* SnAlGe₂ [Pmm2]: GGA-PBEsol crystallographic density Dx 5.957 g cm⁻³, mean nearest-neighbour (NN) spacing 2.742 Å, lattice constant a 4.951 Å, unit-cell parameter b 5.471 Å, c-axis length 2.994 Å, mean distance d_avg of the 6 nearest atoms from the Al site 2.841 Å
* scandium orthotantalate [C2/c]: GGA-PBEsol crystallographic density Dx 7.353 g cm⁻³, mean nearest-neighbour (NN) spacing 1.945 Å, lattice constant a 6.741 Å, unit-cell parameter b 10.55 Å, c-axis length 4.926 Å, angle between the a and c axes of the conventional cell 131.6 deg